Compound, Space group, Theory, Lowest optical phonon at the zone centre (negative if imaginary) [cm⁻¹]
rhombohedral CoCu2Al, R3m, DFT (PBEsol), 96.54
rhombohedral Ca2Mg2Cu, R-3m, DFT (PBEsol), 79.21
tetragonal Pd8In, I4/mmm, PET-OMAD-S (machine-learned potential), 119.7
Cu7GaAl4, P-1, DFT (PBEsol), 100.6
tetragonal Cs2VOF5, I4mm, PET-OMAD-S (machine-learned potential), 56.77
hexagonal Sc3PdAl3Si2, P-62m, PET-OMAD-S (machine-learned potential), 133.0
monoclinic La2PdNiCu, P2_1/m, DFT (r2SCAN), 38.42
orthorhombic Ti5VRh6, Immm, PET-OMat-S (machine-learned potential), 89.81
hexagonal Mo2GaB, P6_3/mmc, PET-MAD-S 1.6 (machine-learned potential), 91.29
monoclinic RbK2SnSb3, Cm, DFT (PBEsol), 44.04
tetragonal Mg2HgZnSe4, I-42m, DFT (PBEsol), 39.96
monoclinic Au8Ag3, C2/m, DFT (PBEsol), 41.65
rhombohedral SrCaNI, R-3m, DFT (PBEsol), 49.01
monoclinic La4N2O3, C2/m, SevenNet-0+D3(BJ) (machine-learned potential), 65.27
monoclinic CuAl11, C2/m, EAM (force field), 74.48
HfCoSi3, Cmmm, DFT (PBEsol), 76.58